DFT results

[r²SCAN] single Ir interstitial in borosilicate glass containing four B per 15 Si atoms, charge 0, mean over cells (remark: the glass is a bond-switching model): Bader atomic charge of Ir at the TS of the hop = -0.04 e, total spin moment at the transition state (TS) of the hop = 1 μB, first-neighbor distance of Ir at the saddle point for migration = 1.94 Å, deformation energy of the glass at the diffusion transition state = 4.13 eV
[r²SCAN] ZrC in Fm3̄m, interstitial Ir diffusion: Bader charge on Ir in the most stable configuration = -1.33 e, magnetic moment of the iridium atom in the minimum-energy configuration = 0 μB, relaxation volume in the lowest-energy state = 23.2 Å3, minimum Ir-C distance in the ground state = 2.08 Å, minimum Ir-Zr distance in the ground state = 2.54 Å
[r²SCAN] NbN in P-6m2, Ir migration by the vacancy mechanism, on Nb's site, paired with a vacancy of Nb: QTAIM (Bader) net atomic charge of Ir at the saddle point = 0.40 e, magnetic moment of Ir at the transition state = 0.41 μB, transition-state relaxation volume = -0.2 Å3, minimum Ir-N distance at the transition state = 1.88 Å
[r²SCAN] an extra Ir atom in amorphous ZrSiO4, charge +1, mean over cells' lowest sites (remark: a learned potential made the glass): electrons lost by Ir according to Bader charge analysis = 0.52 e, M_tot = 0.0 μB
[r²SCAN] an extra Ir atom in amorphous Zr2Al2O7, charge 0, mean over cells (remark: a learned potential made the glass): Bader atomic charge of Ir at the TS of the hop = -0.12 e, total spin moment at the transition state (TS) of the hop = 1 μB, first-neighbor distance of Ir at the saddle point for migration = 2.00 Å, deformation energy of the glass at the diffusion transition state = 1.98 eV
[r2SCAN on r2SCAN+rVV10 geometries] clean (111) surface of iridium, surface Ir atom (bonded to 9 Ir, and to C of the adsorbate; 0.1 Å above the adsorbate-free surface's top heavy atom; one of 3 alike) beside intact adsorbed HfCp(NMe2)3, coverage 0.98 per nm² (remark: partly dissociated, with a bond stretched by over 18%): Bader effective charge of iridium in the ground state = 0.04 e, final-state Bader charge of Ir, including the core-hole charge = -0.13 e